First-principles data

crystal  system  method  remark  result
non-crystalline In-Zn oxide of metal composition In:Zn = 1:5  O atom (bonded to 4 Zn; 2.67 Å from the defect) at interstitial H (charge -1; as a hydroxyl; nearest metals Zn at 2.4 Å, Zn at 2.4 Å, Zn at 2.4 Å, Zn at 2.6 Å and Zn at 2.7 Å)  r²SCAN  such values missed their lab check; a learned potential made the glass; metals trap two of the electrons, and in HSE06 such forms are almost never as stable as charge +1; includes a lasting rearrangement of the glass  C_Q (e²qQ/h) of ¹⁷O 0.84 MHz; EFG asymmetry parameter η 0.73
amorphous In-Ga-Zn oxide (In:Ga:Zn = 1:2:1)  O atom (bonded to 1 In and 2 Ga; 3.61 Å from the defect) at interstitial H (charge +1; as a hydroxyl; nearest metals Ga at 2.4 Å, Ga at 2.8 Å, Ga at 2.8 Å, Zn at 2.8 Å and Ga at 2.9 Å)  LAK on r2SCAN geometries  such values missed their lab check; a learned potential made the glass; includes a lasting rearrangement of the glass  C_Q (e²qQ/h) of ¹⁷O 5.42 MHz
amorphous mixed oxide of indium, gallium and zinc in the atomic proportions 1:4:1  O atom (bonded to 1 In and 2 Ga at 1.85 to 2.11 Å) (the higher in coupling of 2 such), quenched sample no. 7, free of defects  r²SCAN  such values missed their lab check; a learned potential made the glass  C_Q (e²qQ/h) of ¹⁷O 5.58 MHz; EFG asymmetry parameter η 0.56
amorphous mixed oxide of indium, gallium and zinc in the atomic proportions 2:3:1  O atom (bonded to 2 Ga and 1 Zn; 3.47 Å from the defect) at an O vacancy holding one H (charge -1; as H on metal; the missing O was bonded to 1 In, 2 Ga and 1 Zn; nearest metals Zn at 1.6 Å, Ga at 2.0 Å, Ga at 2.1 Å, In at 2.5 Å and Ga at 2.9 Å)  HSE06 on r2SCAN geometries  such values missed their lab check; a learned potential made the glass; it may ionize in a larger cell; metals trap two of the electrons, and in HSE06 such forms are almost never as stable as charge +1  C_Q (e²qQ/h) of ¹⁷O 5.06 MHz
non-crystalline In-Zn oxide of metal composition In:Zn = 2:1  O atom (bonded to 2 In and 1 Zn at 1.94 to 2.10 Å), quenched sample no. 3, free of defects  r²SCAN  such values missed their lab check; a learned potential made the glass  C_Q (e²qQ/h) of ¹⁷O 5.10 MHz; EFG asymmetry parameter η 0.42
non-crystalline In-Zn oxide of metal composition In:Zn = 1:1  O atom (bonded to 3 In and 1 Zn; 1.84 Å from the defect) at interstitial H (charge -1; as a hydroxyl; nearest metals Zn at 2.5 Å, Zn at 2.7 Å, In at 2.8 Å, In at 2.8 Å and In at 3.0 Å)  LAK on r2SCAN geometries  such values missed their lab check; a learned potential made the glass; it may ionize in a larger cell; metals trap two of the electrons, and in HSE06 such forms are almost never as stable as charge +1  C_Q (e²qQ/h) of ¹⁷O -1.77 MHz
amorphous mixed oxide of indium, gallium and zinc in the atomic proportions 1:3:6  O atom (bonded to 1 In, 1 Ga and 2 Zn; to 1 In and 3 Zn without the defect; 1.72 Å from the defect) at an O vacancy (charge 0; the missing O was bonded to 2 Ga and 1 Zn; nearest metals Ga at 1.0 Å, Ga at 2.0 Å, Zn at 2.4 Å, Zn at 3.1 Å and Zn at 3.6 Å)  HSE06 on r2SCAN geometries  such values missed their lab check; a learned potential made the glass  C_Q (e²qQ/h) of ¹⁷O 2.98 MHz
amorphous In-Ga-Zn oxide (In:Ga:Zn = 5:1:3)  O atom (bonded to 2 In and 2 Zn; 3.65 Å from the defect) at an O vacancy with one H 3.8 Å away (charge -1; as H on metal; the missing O was bonded to 1 Ga and 2 Zn; the metals nearest to the vacant site are In at 1.6 Å, In at 1.8 Å, Zn at 1.9 Å, Zn at 3.5 Å and In at 3.6 Å)  r²SCAN  such values missed their lab check; a learned potential made the glass; it may ionize in a larger cell; metals trap two of the electrons, and in HSE06 such forms are almost never as stable as charge +1  C_Q (e²qQ/h) of ¹⁷O 0.83 MHz; EFG asymmetry parameter η 0.58
non-crystalline In-Ga oxide of metal composition In:Ga = 1:2  O atom (bonded to 1 In and 2 Ga; 2.48 Å from the defect) at interstitial H (charge -1; as H on metal; nearest metals Ga at 1.6 Å, Ga at 1.8 Å, Ga at 2.9 Å, Ga at 3.1 Å and In at 3.2 Å)  r²SCAN  such values missed their lab check; a learned potential made the glass; usually not the lowest form at this charge; includes a lasting rearrangement of the glass  C_Q (e²qQ/h) of ¹⁷O 5.00 MHz; EFG asymmetry parameter η 0.26
amorphous mixed oxide of indium, gallium and zinc in the atomic proportions 2:1:3  O atom (bonded to 2 Ga and 1 Zn at 1.84 to 2.00 Å), quenched sample no. 6, free of defects  HSE06 on r2SCAN geometries  such values missed their lab check; a learned potential made the glass  C_Q (e²qQ/h) of ¹⁷O 4.15 MHz
amorphous mixed oxide of indium, gallium and zinc in the atomic proportions 3:2:1  O atom (bonded to 1 In and 2 Ga; 2.92 Å from the defect) at interstitial H (charge -1; as a hydroxyl; nearest metals Ga at 2.3 Å, Zn at 2.6 Å, In at 2.7 Å, Ga at 2.7 Å and Ga at 3.0 Å)  r²SCAN  such values missed their lab check; a learned potential made the glass; it may ionize in a larger cell; metals trap two of the electrons, and in HSE06 such forms are almost never as stable as charge +1  C_Q (e²qQ/h) of ¹⁷O 5.05 MHz; EFG asymmetry parameter η 0.64
non-crystalline In-Ga oxide of metal composition In:Ga = 1:5  O atom (neighbours Ga at 1.81 Å (which has 4 O), Ga at 1.84 Å (4 O), Ga at 2.04 Å (3 O); 2.94 Å from the defect) at an O vacancy (charge 0; the missing O was bonded to 4 Ga; nearest metals Ga at 1.5 Å, Ga at 2.0 Å, Ga at 2.3 Å, Ga at 2.4 Å and Ga at 3.3 Å)  LAK on r2SCAN geometries  such values missed their lab check; a learned potential made the glass  C_Q (e²qQ/h) of ¹⁷O 5.39 MHz; EFG asymmetry parameter η 0.74
non-crystalline Ga-Zn oxide of metal composition Ga:Zn = 1:1  O atom (bonded to 2 Ga and 1 Zn at 1.82 to 1.96 Å), quenched sample no. 3, free of defects  r²SCAN  such values missed their lab check; a learned potential made the glass  C_Q (e²qQ/h) of ¹⁷O 4.53 MHz; EFG asymmetry parameter η 0.41
Ga2O3 in the amorphous state  O atom (bonded to 3 Ga; 3.36 Å from the defect) at interstitial H (charge +1; as a hydroxyl; nearest metals Ga at 2.5 Å, Ga at 2.5 Å, Ga at 2.8 Å, Ga at 2.9 Å and Ga at 3.2 Å)  HSE06 on r2SCAN geometries  such values missed their lab check; a learned potential made the glass; includes a lasting rearrangement of the glass  C_Q (e²qQ/h) of ¹⁷O 6.72 MHz
amorphous Ga-Zn oxide (Ga:Zn = 1:5)  O atom (bonded to 1 Ga and 2 Zn; 2.68 Å from the defect) at interstitial H (charge -1; as H on metal; nearest metals Zn at 1.6 Å, Ga at 2.6 Å, Zn at 2.7 Å, Zn at 3.0 Å and Ga at 3.0 Å)  LAK on r2SCAN geometries  such values missed their lab check; a learned potential made the glass; usually not the lowest form at this charge; includes a lasting rearrangement of the glass  C_Q (e²qQ/h) of ¹⁷O 4.87 MHz
non-crystalline In-Ga oxide of metal composition In:Ga = 1:1  O atom (bonded to 2 In and 2 Ga; to 1 In and 2 Ga without the defect; 3.07 Å from the defect) at an O vacancy (charge 0; the missing O was bonded to 2 In and 1 Ga; nearest metals Ga at 1.6 Å, In at 2.0 Å, In at 2.3 Å, In at 3.6 Å and In at 3.7 Å)  r²SCAN  such values missed their lab check; a learned potential made the glass  C_Q (e²qQ/h) of ¹⁷O 3.82 MHz; EFG asymmetry parameter η 0.57
amorphous mixed oxide of indium, gallium and zinc in the atomic proportions 3:1:2  O atom (bonded to 3 In and 1 Zn; 3.83 Å from the defect) at an O vacancy holding one H (charge -1; as H on metal; the missing O was bonded to 1 In and 2 Zn; nearest metals Zn at 1.8 Å, Zn at 2.0 Å, In at 2.1 Å, In at 3.3 Å and Ga at 3.4 Å)  HSE06 on r2SCAN geometries  such values missed their lab check; a learned potential made the glass; it may ionize in a larger cell; metals trap two of the electrons, and in HSE06 such forms are almost never as stable as charge +1  C_Q (e²qQ/h) of ¹⁷O -2.80 MHz
amorphous In-Ga-Zn oxide (In:Ga:Zn = 1:1:4)  O atom (bonded to 4 Zn; 3.29 Å from the defect) at interstitial H (charge -1; as a hydroxyl; nearest metals Zn at 2.5 Å, Zn at 2.5 Å, Zn at 2.5 Å, Zn at 2.8 Å and Ga at 3.2 Å)  r²SCAN  such values missed their lab check; a learned potential made the glass; it may ionize in a larger cell; metals trap two of the electrons, and in HSE06 such forms are almost never as stable as charge +1  C_Q (e²qQ/h) of ¹⁷O -1.50 MHz; EFG asymmetry parameter η 0.72
amorphous mixed oxide of indium, gallium and zinc in the atomic proportions 1:1:2  O atom (bonded to 1 Ga and 3 Zn; 2.78 Å from the defect) at interstitial H (charge -1; as H on metal; nearest metals Zn at 1.8 Å, Zn at 1.8 Å, Zn at 2.5 Å, Zn at 2.7 Å and In at 3.0 Å)  HSE06 on r2SCAN geometries  such values missed their lab check; a learned potential made the glass; usually not the lowest form at this charge  C_Q (e²qQ/h) of ¹⁷O -2.86 MHz
amorphous mixed oxide of indium, gallium and zinc in the atomic proportions 10:1:1  O atom (bonded to 4 In; 3.41 Å from the defect) at an O vacancy (charge +2; the missing O was bonded to 4 In; nearest metals In at 2.1 Å, In at 2.2 Å, In at 2.5 Å, In at 2.7 Å and In at 3.0 Å)  HSE06 on r2SCAN geometries  such values missed their lab check; a learned potential made the glass; includes a lasting rearrangement of the glass  C_Q (e²qQ/h) of ¹⁷O 2.95 MHz
amorphous Ga-Zn oxide (Ga:Zn = 5:1)  O atom (bonded to 2 Ga; 2.53 Å from the defect) at an O vacancy (charge 0; the missing O was bonded to 3 Ga; nearest metals Ga at 1.6 Å, Ga at 1.6 Å, Ga at 2.9 Å, Zn at 3.7 Å and Ga at 3.7 Å)  r²SCAN  such values missed their lab check; a learned potential made the glass  C_Q (e²qQ/h) of ¹⁷O -5.02 MHz; EFG asymmetry parameter η 0.69
amorphous In-Ga oxide (In:Ga = 3:1)  O atom (bonded to 3 In and 1 Ga; 2.19 Å from the defect) at interstitial H (charge -1; as a hydroxyl; nearest metals Ga at 2.4 Å, In at 2.6 Å, In at 2.7 Å, In at 2.8 Å and In at 2.9 Å)  HSE06 on r2SCAN geometries  such values missed their lab check; a learned potential made the glass; metals trap two of the electrons, and in HSE06 such forms are almost never as stable as charge +1; includes a lasting rearrangement of the glass  C_Q (e²qQ/h) of ¹⁷O -1.17 MHz
amorphous mixed oxide of indium, gallium and zinc in the atomic proportions 5:1:6  O atom (of a hydroxyl; neighbours Zn at 1.94 Å (which has 4 O), In at 2.13 Å (3 O); H at 0.979 Å; 0.98 Å from the defect) at interstitial H (charge -1; as a hydroxyl; nearest metals Zn at 2.6 Å, In at 2.7 Å, Ga at 2.8 Å, Zn at 2.8 Å and In at 2.8 Å)  LAK on r2SCAN geometries  such values missed their lab check; a learned potential made the glass; it may ionize in a larger cell; metals trap two of the electrons, and in HSE06 such forms are almost never as stable as charge +1; the sign means little, as η is near 1  C_Q (e²qQ/h) of ¹⁷O -6.68 MHz; EFG asymmetry parameter η 0.99
non-crystalline Ga-Zn oxide of metal composition Ga:Zn = 2:1  O atom (neighbours Ga at 1.87 Å (which has 3 O), Ga at 1.88 Å (5 O), Ga at 1.98 Å (5 O); 3.06 Å from the defect) at an O vacancy (charge 0; the missing O was bonded to 3 Ga; nearest metals Ga at 1.4 Å, Ga at 1.6 Å, Ga at 2.0 Å, Zn at 3.4 Å and Ga at 3.5 Å)  LAK on r2SCAN geometries  such values missed their lab check; a learned potential made the glass  C_Q (e²qQ/h) of ¹⁷O 4.57 MHz; EFG asymmetry parameter η 0.59